First-principles data

At the DFT (PBE) level, BeHgS2 (space group R3m, rhombohedral) (+2.4% [0001] uniaxial strain) shows a hole mass (harmonic mean over directions) of 0.336 m_e.

According to PW91, Nb2CSn MAX phase (space group P63/mmc, hexagonal) has an energy of formation of -0.48 eV per atom.

At the r2SCAN meta-GGA level, CV2 (space group P-3m1, trigonal) shows a resistivity times mean free path, ρλ (in the basal plane) of 23.30 10⁻¹⁶ Ω m² and a resistivity times mean free path, ρλ (along c) of 20.09 10⁻¹⁶ Ω m².

According to DFT (PBEsol), B1 calcium selenide has a mean electron mass of 0.37 electron masses.

At the DFT (PBEsol) level, B2AsN (space group P-4m2, tetragonal) shows an energy of formation of 0.02 eV per atom.

According to MACE-MPA-0 (machine-learned potential), MoSi2-type Ti2Pd (space group I4/mmm, tetragonal) (+1.5% (001) biaxial strain) (remark: without LO-TO splitting) has a top optical phonon of 314 cm⁻¹.

At the PET-OMAD-S (machine-learned potential) level, Hg2ZnTe3 (space group I-4m2) shows an elastic constant C44 of 21.90 GPa, a Poisson's ratio (Hill average) of 0.346, a longitudinal speed of sound in a polycrystal of 2.942 km/s, a transverse speed of sound in a polycrystal of 1.429 km/s and an elastic Debye temperature of 150.1 K.

At the DFT (PBEsol) level, CuAl (space group Pm-3m, cubic) (constrained to the NiAl lattice) shows a density of states within about 0.2 eV of the Fermi level of 0.274 states/eV per atom and a mean Fermi velocity of 8.618 10⁵ m/s.